Simulation summary

InHgSe [No. 166]
functional: r2SCAN+rVV10
volume: 30.8 Å³ per atom